Computed values

crystal & symmetry & method & remark & formation energy [eV per atom] \\
\hline
Al2SrS2Se2 & Cccm, #66 & PBEsol & - & -1.37 \\
intermetallic PtPdAl2 & Fm-3m, #225 & MS2 & doubtful: it includes the strain energy of another functional's geometry & -0.94 \\
magnesium beryllium sulfide MgBe2S3 & Cc, #9 & PET-OMAD-S (machine-learned potential) & - & -1.17 \\
Nb3TaSbN3 & Cm, #8 & HSE06 & - & -0.63 \\